Relaxed structures from a DFT study of Zr at the coincidence interface of Mo(110) with Ti-terminated TiN(111)

They can include metastable forms and reference structures, such as a clean host or a free molecule. Learned potentials proposed many of the starting structures, and made any amorphous part.

A periodic cell (Mo83N39Ti52Zr), relaxed in r2SCAN with the first 40 atoms held:
175
Lattice="7.2762 2.5725 0 -1.819 12.8626 0 1.4082 1.3979 23.1221" pbc="T T T"
N 3.259 3.461 18.85
N 6.189 3.461 18.849
N 0.016 13.747 18.849
N 1.681 6.017 18.855
N 4.643 6.024 18.851
N 7.595 6.029 18.851
N 3.031 8.578 18.867
N 5.992 8.583 18.862
N 7.358 11.148 18.868
N 1.496 11.155 18.86
N 4.421 11.15 18.865
N 2.935 13.741 18.851
N 5.852 13.734 18.855
Ti 1.846 2.611 20.042
Ti 4.768 2.605 20.049
Ti 3.209 5.189 20.025
Ti 6.176 5.189 20.032
Ti 1.546 7.737 20.031
Ti 4.521 7.745 20.024
Ti 7.502 7.755 20.022
Ti 2.92 10.304 20.05
Ti 5.861 10.306 20.041
Ti -0.001 10.304 20.053
Ti 1.472 12.885 20.053
Ti 4.369 12.88 20.054
Ti 5.852 15.462 20.052
Mo 3.229 3.897 22.427
Mo 5.931 3.897 22.409
Mo 2.426 6.517 22.389
Mo 5.132 6.501 22.402
Mo 7.82 6.482 22.423
Mo 1.534 9.121 22.399
Mo 4.26 9.118 22.399
Mo 6.982 9.105 22.392
Mo 0.562 11.66 22.371
Mo 3.323 11.675 22.378
Mo 6.073 11.687 22.39
Mo -0.437 14.193 22.389
Mo 2.311 14.204 22.375
Mo 5.072 14.217 22.37
Mo 0.949 1.244 1.487
Mo 0.052 3.822 1.521
Mo 2.771 3.821 1.51
Mo 5.497 3.818 1.501
Mo 1.891 6.394 1.504
Mo 4.611 6.394 1.514
Mo 0.975 8.974 1.466
Mo 3.71 8.972 1.477
Mo 6.441 8.968 1.488
Mo 0.047 11.542 1.463
Mo 2.782 11.546 1.459
Mo 5.517 11.548 1.463
Mo 1.86 14.106 1.479
Mo 4.591 14.111 1.468
Mo 1.87 2.535 3.715
Mo 4.594 2.537 3.707
Mo 0.962 5.107 3.714
Mo 3.693 5.107 3.719
Mo 6.421 5.107 3.718
Mo 0.054 7.682 3.701
Mo 2.78 7.681 3.702
Mo 5.507 7.684 3.714
Mo -0.857 10.255 3.691
Mo 1.873 10.255 3.697
Mo 4.603 10.256 3.696
Mo 0.955 12.829 3.692
Mo 3.687 12.828 3.692
Mo 5.502 15.398 3.705
Mo 0.96 1.252 5.947
Mo 0.047 3.823 5.949
Mo 2.775 3.824 5.949
Mo 1.873 6.394 5.938
Mo 4.597 6.397 5.944
Mo 0.965 8.965 5.917
Mo 3.694 8.972 5.934
Mo 6.425 8.965 5.929
Mo 0.045 11.541 5.934
Mo 2.769 11.549 5.916
Mo 5.506 11.544 5.913
Mo 1.868 14.116 5.938
Mo 4.592 14.12 5.927
Mo 5.504 3.825 5.951
Mo 0.037 7.674 8.133
Mo 2.759 7.67 8.143
Mo 4.573 10.236 8.095
Mo -0.834 10.28 8.1
Mo 1.871 10.253 8.123
Mo 3.696 12.842 8.138
Mo 1.871 2.539 8.184
Mo 4.595 2.547 8.168
Mo 0.949 5.1 8.167
Mo 3.679 5.102 8.183
Mo 6.413 5.105 8.182
Mo 5.488 7.673 8.163
Mo 0.966 12.848 8.153
Mo 5.514 15.415 8.163
Mo 0.107 11.596 10.348
Mo 1.012 1.279 10.404
Mo 2.761 3.814 10.405
Mo 5.528 3.828 10.406
Mo 1.807 6.346 10.38
Mo 4.529 6.351 10.387
Mo 7.279 6.371 10.398
Mo 3.619 8.928 10.389
Mo 6.386 8.868 10.386
Mo 0.998 8.961 10.378
Zr 5.469 11.549 10.392
Mo 2.705 11.577 10.354
Mo 1.934 14.155 10.393
Mo 4.637 14.206 10.369
Ti 1.809 2.599 12.729
Ti 4.7 2.602 12.735
Ti 0.352 5.166 12.742
Ti 3.275 5.177 12.732
Ti 6.185 5.174 12.729
Ti 4.676 7.74 12.746
Ti 1.428 12.881 12.745
Ti 5.788 15.457 12.73
Ti 1.707 7.741 12.755
Ti 0.065 10.303 12.766
Ti 3.044 10.294 12.765
Ti 6.021 10.272 12.815
Ti 4.353 12.893 12.78
N 3.258 1.738 13.936
N 1.779 4.325 13.925
N 4.698 4.322 13.927
N 7.617 4.314 13.93
N 0.233 6.892 13.929
N 3.183 6.902 13.916
N 6.124 6.898 13.92
N 1.585 9.46 13.932
N 4.543 9.459 13.937
N 0.014 12.025 13.935
N 2.948 12.023 13.938
N 5.9 12.031 13.932
N 4.361 14.602 13.94
Ti 3.224 3.462 15.132
Ti 6.151 3.457 15.13
Ti 1.703 6.042 15.139
Ti 4.641 6.038 15.134
Ti 7.573 6.034 15.133
Ti 0.139 8.61 15.146
Ti 3.092 8.61 15.141
Ti 6.039 8.607 15.148
Ti 1.521 11.171 15.136
Ti 4.47 11.177 15.146
Ti -0.017 13.742 15.13
Ti 2.913 13.743 15.135
Ti 5.855 13.736 15.131
N 1.794 2.597 16.388
N 4.721 2.598 16.392
N 3.201 5.168 16.386
N 6.138 5.17 16.386
N 1.632 7.74 16.395
N 4.582 7.738 16.392
N 7.534 7.738 16.389
N 0.07 10.312 16.403
N 3.012 10.311 16.402
N 5.959 10.311 16.401
N 1.479 12.885 16.398
N 4.41 12.885 16.402
N 5.828 15.458 16.394
Ti 1.749 4.31 17.649
Ti 3.124 6.873 17.645
Ti 6.076 6.879 17.646
Ti 4.504 9.437 17.65
Ti 7.449 9.44 17.647
Ti 4.694 4.314 17.654
Ti 7.633 4.315 17.656
Ti 1.564 9.437 17.651
Ti 0.048 12.021 17.655
Ti 2.974 12.016 17.654
Ti 5.905 12.013 17.654
Ti 1.47 14.603 17.657
Ti 4.399 14.598 17.656

A periodic cell (Mo83N39Ti52Zr), relaxed in r2SCAN with the first 40 atoms held:
175
Lattice="7.2762 2.5725 0 -1.819 12.8626 0 1.4082 1.3979 23.1221" pbc="T T T"
N 3.259 3.461 18.85
N 6.189 3.461 18.849
N 0.016 13.747 18.849
N 1.681 6.017 18.855
N 4.643 6.024 18.851
N 7.595 6.029 18.851
N 3.031 8.578 18.867
N 5.992 8.583 18.862
N 7.358 11.148 18.868
N 1.496 11.155 18.86
N 4.421 11.15 18.865
N 2.935 13.741 18.851
N 5.852 13.734 18.855
Ti 1.846 2.611 20.042
Ti 4.768 2.605 20.049
Ti 3.209 5.189 20.025
Ti 6.176 5.189 20.032
Ti 1.546 7.737 20.031
Ti 4.521 7.745 20.024
Ti 7.502 7.755 20.022
Ti 2.92 10.304 20.05
Ti 5.861 10.306 20.041
Ti -0.001 10.304 20.053
Ti 1.472 12.885 20.053
Ti 4.369 12.88 20.054
Ti 5.852 15.462 20.052
Mo 3.229 3.897 22.427
Mo 5.931 3.897 22.409
Mo 2.426 6.517 22.389
Mo 5.132 6.501 22.402
Mo 7.82 6.482 22.423
Mo 1.534 9.121 22.399
Mo 4.26 9.118 22.399
Mo 6.982 9.105 22.392
Mo 0.562 11.66 22.371
Mo 3.323 11.675 22.378
Mo 6.073 11.687 22.39
Mo -0.437 14.193 22.389
Mo 2.311 14.204 22.375
Mo 5.072 14.217 22.37
Mo 0.951 1.243 1.491
Mo 0.055 3.822 1.518
Mo 2.775 3.818 1.516
Mo 5.499 3.819 1.498
Mo 1.893 6.393 1.504
Mo 4.612 6.394 1.517
Mo 0.978 8.974 1.471
Mo 3.714 8.969 1.475
Mo 6.445 8.967 1.488
Mo 0.05 11.542 1.465
Mo 2.785 11.544 1.461
Mo 5.52 11.545 1.46
Mo 1.863 14.106 1.481
Mo 4.593 14.11 1.475
Mo 1.869 2.536 3.715
Mo 4.597 2.532 3.721
Mo 0.965 5.107 3.72
Mo 3.695 5.106 3.724
Mo 6.42 5.106 3.719
Mo 0.061 7.681 3.703
Mo 2.785 7.681 3.709
Mo 5.513 7.681 3.712
Mo 1.885 10.249 3.689
Mo -0.848 10.255 3.7
Mo 4.613 10.252 3.695
Mo 0.962 12.826 3.693
Mo 3.699 12.823 3.69
Mo 5.502 15.401 3.703
Mo 0.96 1.261 5.943
Mo 0.048 3.828 5.95
Mo 1.876 6.394 5.946
Mo 0.966 8.96 5.926
Mo 3.703 8.96 5.925
Mo 6.426 8.963 5.942
Mo 0.042 11.519 5.894
Mo 2.794 11.532 5.916
Mo 5.512 11.528 5.919
Mo 1.9 14.135 5.907
Mo 4.61 14.113 5.937
Mo 2.784 3.83 5.959
Mo 5.514 3.835 5.955
Mo 4.602 6.397 5.953
Mo 0.034 7.675 8.144
Mo -0.853 10.239 8.146
Mo 1.9 10.204 8.135
Mo 4.6 10.244 8.138
Mo 1.861 2.585 8.195
Mo 4.631 2.555 8.196
Mo 0.957 5.104 8.185
Mo 3.695 5.111 8.191
Mo 6.421 5.117 8.199
Mo 2.761 7.684 8.159
Mo 5.494 7.68 8.175
Zr 0.987 12.83 8.173
Mo 3.762 12.823 8.157
Mo 5.483 15.413 8.186
Mo 1.019 1.278 10.428
Mo 2.769 3.821 10.417
Mo 5.536 3.845 10.424
Mo 1.806 6.356 10.385
Mo 4.54 6.366 10.393
Mo 7.282 6.38 10.412
Mo 3.636 8.937 10.403
Mo 6.358 8.93 10.388
Mo 0.921 8.953 10.395
Mo 0.12 11.546 10.416
Mo 5.496 11.536 10.386
Mo 2.815 11.566 10.376
Mo 1.976 14.163 10.443
Mo 4.694 14.15 10.393
Ti 1.807 2.604 12.739
Ti 4.705 2.596 12.733
Ti 0.347 5.179 12.74
Ti 3.275 5.18 12.732
Ti 6.184 5.177 12.733
Ti 4.675 7.751 12.749
Ti 1.425 12.877 12.749
Ti 5.784 15.455 12.743
Ti 1.707 7.745 12.759
Ti 0.04 10.294 12.762
Ti 3.021 10.298 12.762
Ti 6.005 10.307 12.766
Ti 4.361 12.872 12.753
N 3.256 1.739 13.938
N 1.777 4.33 13.924
N 4.697 4.325 13.929
N 7.615 4.316 13.935
N 0.228 6.903 13.919
N 3.182 6.907 13.916
N 6.123 6.906 13.92
N 1.577 9.462 13.933
N 4.54 9.468 13.926
N 0.01 12.021 13.939
N 2.947 12.023 13.937
N 5.892 12.027 13.938
N 4.358 14.594 13.939
Ti 3.223 3.463 15.133
Ti 6.149 3.459 15.131
Ti 1.703 6.045 15.135
Ti 4.64 6.044 15.134
Ti 7.571 6.04 15.134
Ti 0.138 8.605 15.144
Ti 3.09 8.612 15.142
Ti 6.038 8.617 15.14
Ti 1.513 11.17 15.137
Ti 4.463 11.173 15.141
Ti -0.02 13.744 15.132
Ti 2.911 13.742 15.132
Ti 5.848 13.74 15.135
N 1.793 2.599 16.389
N 4.72 2.598 16.392
N 3.199 5.171 16.386
N 6.136 5.171 16.386
N 1.631 7.741 16.394
N 4.582 7.742 16.389
N 7.531 7.742 16.386
N 0.067 10.311 16.403
N 3.009 10.312 16.401
N 5.956 10.313 16.399
N 1.478 12.884 16.399
N 4.407 12.884 16.401
N 5.826 15.458 16.396
Ti 1.748 4.312 17.649
Ti 3.123 6.874 17.644
Ti 6.075 6.879 17.645
Ti 4.503 9.437 17.648
Ti 7.449 9.441 17.646
Ti 4.693 4.314 17.653
Ti 7.632 4.315 17.656
Ti 1.563 9.438 17.651
Ti 0.048 12.021 17.655
Ti 2.974 12.016 17.654
Ti 5.905 12.012 17.652
Ti 1.47 14.603 17.657
Ti 4.398 14.598 17.656

A periodic cell (Mo83N39Ti52Zr), relaxed in r2SCAN with the first 40 atoms held:
175
Lattice="7.2762 2.5725 0 -1.819 12.8626 0 1.4082 1.3979 23.1221" pbc="T T T"
N 3.259 3.461 18.85
N 6.189 3.461 18.849
N 0.016 13.747 18.849
N 1.681 6.017 18.855
N 4.643 6.024 18.851
N 7.595 6.029 18.851
N 3.031 8.578 18.867
N 5.992 8.583 18.862
N 7.358 11.148 18.868
N 1.496 11.155 18.86
N 4.421 11.15 18.865
N 2.935 13.741 18.851
N 5.852 13.734 18.855
Ti 1.846 2.611 20.042
Ti 4.768 2.605 20.049
Ti 3.209 5.189 20.025
Ti 6.176 5.189 20.032
Ti 1.546 7.737 20.031
Ti 4.521 7.745 20.024
Ti 7.502 7.755 20.022
Ti 2.92 10.304 20.05
Ti 5.861 10.306 20.041
Ti -0.001 10.304 20.053
Ti 1.472 12.885 20.053
Ti 4.369 12.88 20.054
Ti 5.852 15.462 20.052
Mo 3.229 3.897 22.427
Mo 5.931 3.897 22.409
Mo 2.426 6.517 22.389
Mo 5.132 6.501 22.402
Mo 7.82 6.482 22.423
Mo 1.534 9.121 22.399
Mo 4.26 9.118 22.399
Mo 6.982 9.105 22.392
Mo 0.562 11.66 22.371
Mo 3.323 11.675 22.378
Mo 6.073 11.687 22.39
Mo -0.437 14.193 22.389
Mo 2.311 14.204 22.375
Mo 5.072 14.217 22.37
Mo 0.954 1.243 1.493
Mo 0.055 3.823 1.52
Mo 2.775 3.82 1.515
Mo 5.501 3.818 1.507
Mo 1.895 6.393 1.507
Mo 4.614 6.397 1.514
Mo 0.98 8.974 1.467
Mo 3.712 8.972 1.476
Mo 6.445 8.971 1.487
Mo 0.049 11.543 1.466
Mo 2.785 11.545 1.46
Mo 5.521 11.548 1.463
Mo 1.865 14.106 1.48
Mo 4.595 14.109 1.467
Mo 1.879 2.534 3.713
Mo 4.608 2.532 3.71
Mo 0.963 5.114 3.714
Mo 3.696 5.106 3.73
Mo 6.422 5.11 3.719
Mo 0.059 7.683 3.703
Mo 2.784 7.684 3.709
Mo 5.508 7.685 3.71
Mo -0.847 10.254 3.692
Mo 1.882 10.255 3.694
Mo 4.609 10.256 3.695
Mo 0.969 12.823 3.695
Mo 3.701 12.826 3.692
Mo 5.513 15.401 3.715
Mo 0.955 1.228 5.916
Mo 0.046 3.835 5.943
Mo 2.803 3.847 5.92
Mo 1.88 6.404 5.942
Mo 4.605 6.41 5.944
Mo 0.968 8.971 5.929
Mo 3.699 8.973 5.935
Mo 6.423 8.975 5.931
Mo 0.059 11.536 5.932
Mo 2.791 11.538 5.922
Mo 5.515 11.541 5.929
Mo 1.894 14.104 5.936
Mo 4.611 14.101 5.935
Mo 5.516 3.824 5.957
Mo 0.051 7.684 8.142
Mo -0.843 10.252 8.145
Mo 1.881 10.26 8.135
Mo 4.604 10.257 8.136
Zr 1.883 2.538 8.201
Mo 4.665 2.529 8.194
Mo 3.704 5.125 8.194
Mo 6.377 5.117 8.196
Mo 0.934 5.16 8.181
Mo 2.777 7.692 8.158
Mo 5.496 7.695 8.177
Mo 1.004 12.783 8.168
Mo 3.717 12.823 8.162
Mo 5.515 15.389 8.184
Mo 5.534 3.83 10.424
Mo 1.808 6.365 10.389
Mo 4.544 6.378 10.401
Mo 7.285 6.378 10.42
Mo 6.36 8.944 10.397
Mo 0.93 8.966 10.389
Mo 3.642 8.955 10.393
Mo 0.134 11.575 10.369
Mo 2.827 11.567 10.369
Mo 5.509 11.551 10.374
Mo 1.966 14.137 10.419
Mo 4.696 14.135 10.395
Mo 1.008 1.247 10.458
Mo 2.778 3.84 10.458
Ti 1.809 2.598 12.742
Ti 4.709 2.593 12.742
Ti 0.347 5.179 12.743
Ti 3.276 5.176 12.735
Ti 6.183 5.175 12.739
Ti 4.672 7.748 12.75
Ti 1.426 12.871 12.746
Ti 4.358 12.869 12.749
Ti 5.789 15.452 12.733
Ti 1.708 7.744 12.756
Ti 0.039 10.292 12.757
Ti 3.019 10.296 12.765
Ti 6.004 10.305 12.766
N 3.258 1.735 13.938
N 1.776 4.328 13.927
N 4.698 4.32 13.931
N 7.615 4.315 13.937
N 0.227 6.902 13.919
N 3.18 6.907 13.918
N 6.122 6.905 13.92
N 1.573 9.461 13.931
N 4.539 9.469 13.925
N 0.01 12.019 13.938
N 2.946 12.021 13.938
N 5.893 12.027 13.935
N 4.359 14.593 13.939
Ti 3.224 3.463 15.135
Ti 6.15 3.456 15.134
Ti 1.703 6.045 15.137
Ti 4.639 6.042 15.135
Ti 7.571 6.04 15.135
Ti 0.139 8.605 15.143
Ti 3.09 8.612 15.141
Ti 6.036 8.615 15.139
Ti 1.514 11.168 15.137
Ti 4.462 11.173 15.14
Ti -0.019 13.742 15.132
Ti 2.911 13.738 15.133
Ti 5.848 13.739 15.131
N 1.792 2.597 16.389
N 4.72 2.596 16.392
N 3.199 5.17 16.386
N 6.136 5.17 16.387
N 1.63 7.741 16.394
N 4.581 7.741 16.39
N 7.531 7.742 16.387
N 0.066 10.311 16.401
N 3.009 10.312 16.401
N 5.956 10.312 16.398
N 1.477 12.883 16.399
N 4.408 12.883 16.401
N 5.827 15.457 16.396
Ti 1.748 4.311 17.65
Ti 3.122 6.874 17.643
Ti 6.075 6.879 17.646
Ti 4.503 9.437 17.649
Ti 7.448 9.441 17.646
Ti 4.694 4.314 17.654
Ti 7.632 4.314 17.657
Ti 1.563 9.437 17.651
Ti 0.047 12.02 17.655
Ti 2.974 12.016 17.654
Ti 5.904 12.012 17.653
Ti 1.47 14.603 17.658
Ti 4.398 14.598 17.656

A periodic cell (Mo83N39Ti52Zr), relaxed in r2SCAN with the first 40 atoms held:
175
Lattice="7.2762 2.5725 0 -1.819 12.8626 0 1.4082 1.3979 23.1221" pbc="T T T"
N 3.259 3.461 18.85
N 6.189 3.461 18.849
N 0.016 13.747 18.849
N 1.681 6.017 18.855
N 4.643 6.024 18.851
N 7.595 6.029 18.851
N 3.031 8.578 18.867
N 5.992 8.583 18.862
N 7.358 11.148 18.868
N 1.496 11.155 18.86
N 4.421 11.15 18.865
N 2.935 13.741 18.851
N 5.852 13.734 18.855
Ti 1.846 2.611 20.042
Ti 4.768 2.605 20.049
Ti 3.209 5.189 20.025
Ti 6.176 5.189 20.032
Ti 1.546 7.737 20.031
Ti 4.521 7.745 20.024
Ti 7.502 7.755 20.022
Ti 2.92 10.304 20.05
Ti 5.861 10.306 20.041
Ti -0.001 10.304 20.053
Ti 1.472 12.885 20.053
Ti 4.369 12.88 20.054
Ti 5.852 15.462 20.052
Mo 3.229 3.897 22.427
Mo 5.931 3.897 22.409
Mo 2.426 6.517 22.389
Mo 5.132 6.501 22.402
Mo 7.82 6.482 22.423
Mo 1.534 9.121 22.399
Mo 4.26 9.118 22.399
Mo 6.982 9.105 22.392
Mo 0.562 11.66 22.371
Mo 3.323 11.675 22.378
Mo 6.073 11.687 22.39
Mo -0.437 14.193 22.389
Mo 2.311 14.204 22.375
Mo 5.072 14.217 22.37
Mo 0.954 1.242 1.491
Mo 0.056 3.822 1.522
Mo 2.776 3.821 1.519
Mo 5.501 3.818 1.503
Mo 1.894 6.397 1.501
Mo 4.613 6.396 1.517
Mo 0.978 8.975 1.468
Mo 3.714 8.974 1.475
Mo 6.445 8.968 1.491
Mo 0.05 11.541 1.462
Mo 2.785 11.547 1.461
Mo 5.52 11.549 1.462
Mo 1.865 14.105 1.477
Mo 4.593 14.112 1.472
Mo 1.884 2.531 3.716
Mo 4.606 2.538 3.721
Mo 0.965 5.109 3.726
Mo 3.693 5.113 3.718
Mo 6.429 5.107 3.716
Mo 0.058 7.686 3.703
Mo 2.78 7.687 3.704
Mo 5.509 7.689 3.709
Mo -0.848 10.257 3.692
Mo 1.881 10.257 3.691
Mo 4.608 10.257 3.697
Mo 0.969 12.827 3.697
Mo 3.697 12.828 3.695
Mo 5.516 15.396 3.702
Mo 0.983 1.242 5.943
Mo 0.073 3.849 5.917
Mo 5.499 3.803 5.919
Mo 1.879 6.412 5.937
Mo 4.594 6.409 5.937
Mo 0.968 8.976 5.931
Mo 3.694 8.978 5.924
Mo 6.429 8.979 5.935
Mo 0.066 11.54 5.928
Mo 2.787 11.543 5.931
Mo 5.515 11.547 5.928
Mo 1.884 14.102 5.943
Mo 4.61 14.109 5.939
Mo 2.785 3.826 5.957
Mo 0.054 7.695 8.143
Mo -0.84 10.263 8.146
Mo 1.886 10.259 8.138
Mo 4.608 10.258 8.133
Mo 1.931 2.527 8.2
Mo 4.603 2.525 8.194
Mo 0.969 5.129 8.186
Mo 3.64 5.119 8.191
Zr 6.422 5.112 8.199
Mo 2.767 7.698 8.162
Mo 5.477 7.737 8.17
Mo 0.987 12.825 8.174
Mo 3.707 12.829 8.158
Mo 5.55 15.357 8.181
Mo 1.029 1.264 10.427
Mo 2.766 3.816 10.421
Mo 1.81 6.375 10.395
Mo 4.54 6.366 10.408
Mo 6.358 8.944 10.39
Mo 0.928 8.971 10.391
Mo 3.64 8.959 10.403
Mo 0.137 11.575 10.376
Mo 2.826 11.57 10.358
Mo 5.51 11.557 10.372
Mo 1.959 14.128 10.412
Mo 4.697 14.146 10.39
Mo 5.515 3.81 10.46
Mo 7.292 6.401 10.452
Ti 1.813 2.596 12.741
Ti 4.709 2.593 12.733
Ti 0.349 5.175 12.742
Ti 3.273 5.176 12.739
Ti 6.185 5.174 12.742
Ti 1.424 12.874 12.739
Ti 4.357 12.867 12.747
Ti 5.789 15.448 12.742
Ti 1.705 7.743 12.76
Ti 4.676 7.749 12.75
Ti 0.04 10.292 12.76
Ti 3.019 10.295 12.765
Ti 6.005 10.305 12.762
N 3.257 1.734 13.938
N 1.777 4.326 13.927
N 4.698 4.321 13.932
N 7.617 4.313 13.935
N 0.226 6.903 13.92
N 3.181 6.905 13.918
N 6.123 6.904 13.924
N 1.574 9.462 13.932
N 4.539 9.468 13.925
N 0.01 12.018 13.938
N 2.946 12.022 13.936
N 5.891 12.026 13.934
N 4.359 14.593 13.938
Ti 3.224 3.461 15.136
Ti 6.15 3.457 15.134
Ti 1.702 6.043 15.137
Ti 4.639 6.043 15.136
Ti 7.573 6.038 15.136
Ti 0.138 8.605 15.142
Ti 3.089 8.61 15.142
Ti 6.037 8.616 15.139
Ti 1.514 11.168 15.136
Ti 4.463 11.171 15.139
Ti -0.019 13.741 15.132
Ti 2.912 13.739 15.13
Ti 5.847 13.737 15.134
N 1.793 2.597 16.39
N 4.721 2.595 16.392
N 3.199 5.169 16.386
N 6.136 5.17 16.387
N 1.63 7.74 16.394
N 4.582 7.741 16.389
N 7.531 7.741 16.387
N 0.067 10.311 16.402
N 3.009 10.312 16.4
N 5.956 10.312 16.398
N 1.478 12.883 16.398
N 4.407 12.883 16.401
N 5.827 15.457 16.396
Ti 3.122 6.874 17.644
Ti 6.075 6.879 17.645
Ti 4.503 9.437 17.649
Ti 7.449 9.441 17.645
Ti 1.749 4.311 17.651
Ti 4.694 4.313 17.654
Ti 7.633 4.314 17.657
Ti 1.563 9.437 17.651
Ti 0.047 12.02 17.655
Ti 2.974 12.016 17.654
Ti 5.904 12.011 17.652
Ti 1.47 14.602 17.657
Ti 4.398 14.598 17.656

A periodic cell (Mo83N39Ti52Zr), relaxed in r2SCAN with the first 40 atoms held:
175
Lattice="7.2762 2.5725 0 -1.819 12.8626 0 1.4082 1.3979 23.1221" pbc="T T T"
N 3.259 3.461 18.85
N 6.189 3.461 18.849
N 0.016 13.747 18.849
N 1.681 6.017 18.855
N 4.643 6.024 18.851
N 7.595 6.029 18.851
N 3.031 8.578 18.867
N 5.992 8.583 18.862
N 7.358 11.148 18.868
N 1.496 11.155 18.86
N 4.421 11.15 18.865
N 2.935 13.741 18.851
N 5.852 13.734 18.855
Ti 1.846 2.611 20.042
Ti 4.768 2.605 20.049
Ti 3.209 5.189 20.025
Ti 6.176 5.189 20.032
Ti 1.546 7.737 20.031
Ti 4.521 7.745 20.024
Ti 7.502 7.755 20.022
Ti 2.92 10.304 20.05
Ti 5.861 10.306 20.041
Ti -0.001 10.304 20.053
Ti 1.472 12.885 20.053
Ti 4.369 12.88 20.054
Ti 5.852 15.462 20.052
Mo 3.229 3.897 22.427
Mo 5.931 3.897 22.409
Mo 2.426 6.517 22.389
Mo 5.132 6.501 22.402
Mo 7.82 6.482 22.423
Mo 1.534 9.121 22.399
Mo 4.26 9.118 22.399
Mo 6.982 9.105 22.392
Mo 0.562 11.66 22.371
Mo 3.323 11.675 22.378
Mo 6.073 11.687 22.39
Mo -0.437 14.193 22.389
Mo 2.311 14.204 22.375
Mo 5.072 14.217 22.37
Mo 0.954 1.242 1.488
Mo 0.056 3.823 1.525
Mo 2.775 3.821 1.515
Mo 5.501 3.818 1.502
Mo 1.893 6.396 1.504
Mo 4.614 6.395 1.518
Mo 0.98 8.977 1.466
Mo 3.714 8.971 1.479
Mo 6.444 8.971 1.486
Mo 0.051 11.543 1.463
Mo 2.784 11.548 1.461
Mo 5.519 11.549 1.463
Mo 1.863 14.108 1.483
Mo 4.594 14.11 1.468
Mo 1.882 2.538 3.727
Mo 4.609 2.533 3.709
Mo 0.963 5.115 3.715
Mo 3.699 5.109 3.716
Mo 6.434 5.104 3.719
Mo 0.054 7.688 3.699
Mo 2.781 7.69 3.703
Mo 5.511 7.683 3.722
Mo -0.85 10.258 3.69
Mo 1.879 10.258 3.694
Mo 4.607 10.259 3.698
Mo 0.965 12.829 3.701
Mo 3.696 12.83 3.695
Mo 5.515 15.4 3.704
Mo 2.768 3.804 5.92
Mo 5.527 3.815 5.947
Mo 1.867 6.41 5.931
Mo 4.621 6.422 5.912
Mo 0.962 8.981 5.92
Mo 3.699 8.981 5.929
Mo 6.429 8.987 5.93
Mo 0.061 11.544 5.937
Mo 2.786 11.549 5.93
Mo 5.513 11.552 5.93
Mo 1.882 14.11 5.947
Mo 4.617 14.112 5.935
Mo 0.971 1.241 5.95
Mo 0.056 3.827 5.953
Mo 0.044 7.699 8.146
Mo -0.835 10.262 8.148
Mo 1.89 10.259 8.135
Mo 4.611 10.268 8.134
Mo 1.868 2.522 8.2
Mo 4.637 2.493 8.19
Mo 0.903 5.121 8.184
Zr 3.684 5.113 8.193
Mo 6.47 5.098 8.2
Mo 2.748 7.74 8.156
Mo 5.511 7.705 8.174
Mo 0.976 12.831 8.169
Mo 3.708 12.839 8.159
Mo 5.532 15.396 8.185
Mo 1.022 1.254 10.421
Mo 5.539 3.822 10.428
Mo 1.808 6.361 10.401
Mo 4.545 6.394 10.444
Mo 7.282 6.374 10.412
Mo 0.924 8.975 10.401
Mo 3.637 8.958 10.397
Mo 6.362 8.954 10.397
Mo 0.132 11.577 10.366
Mo 2.823 11.575 10.358
Mo 5.506 11.56 10.374
Mo 1.958 14.139 10.408
Mo 4.699 14.145 10.395
Mo 2.745 3.798 10.456
Ti 1.812 2.596 12.733
Ti 4.709 2.589 12.741
Ti 0.346 5.175 12.742
Ti 3.273 5.176 12.744
Ti 6.188 5.171 12.741
Ti 1.423 12.872 12.738
Ti 4.357 12.867 12.75
Ti 5.787 15.45 12.734
Ti 1.709 7.743 12.759
Ti 4.677 7.745 12.753
Ti 0.042 10.29 12.76
Ti 3.02 10.296 12.762
Ti 6.004 10.304 12.765
N 3.258 1.734 13.937
N 1.776 4.326 13.928
N 4.699 4.319 13.931
N 7.615 4.312 13.935
N 0.227 6.901 13.919
N 3.181 6.904 13.922
N 6.124 6.902 13.922
N 1.575 9.461 13.932
N 4.539 9.47 13.926
N 0.01 12.018 13.936
N 2.945 12.021 13.936
N 5.893 12.027 13.935
N 4.36 14.591 13.938
Ti 3.224 3.461 15.135
Ti 6.15 3.455 15.133
Ti 1.702 6.044 15.138
Ti 4.641 6.04 15.139
Ti 7.573 6.037 15.137
Ti 0.138 8.604 15.143
Ti 3.09 8.611 15.142
Ti 6.036 8.613 15.14
Ti 1.515 11.167 15.136
Ti 4.463 11.172 15.139
Ti -0.018 13.741 15.13
Ti 2.911 13.737 15.131
Ti 5.847 13.738 15.132
N 1.793 2.596 16.389
N 4.72 2.595 16.392
N 3.198 5.169 16.387
N 6.137 5.169 16.387
N 1.631 7.74 16.394
N 4.582 7.74 16.39
N 7.531 7.741 16.387
N 0.067 10.311 16.401
N 3.009 10.312 16.401
N 5.956 10.312 16.399
N 1.477 12.883 16.398
N 4.408 12.883 16.401
N 5.828 15.456 16.395
Ti 1.749 4.311 17.65
Ti 3.123 6.874 17.644
Ti 6.075 6.879 17.646
Ti 4.503 9.437 17.648
Ti 7.448 9.44 17.646
Ti 4.694 4.314 17.654
Ti 7.633 4.314 17.656
Ti 1.562 9.437 17.651
Ti 0.048 12.02 17.655
Ti 2.974 12.015 17.653
Ti 5.904 12.012 17.653
Ti 1.47 14.602 17.658
Ti 4.398 14.598 17.656
